Simulation summary

When FeSi-type ReSi (111) is calculated with r2SCAN, the surface formation energy is 2.4 J m-2.

We ran r2SCAN on Ba5YO6 (131) [C2/m] and found that its surface formation energy is 0.4 J m-2.